At the PBEsol level, the V_Rb⁰ defect in Cd4RbP2As (R-3m, no. 166) (32-atom cell, from the pure elements) shows an energy of formation of 2.08 eV.
At the r2SCAN+D3(BJ) level, the H_i⁰ defect in PdF5 (C2/c, no. 15) (36-atom cell, Pd-rich) shows an energy of formation of -3.34 eV.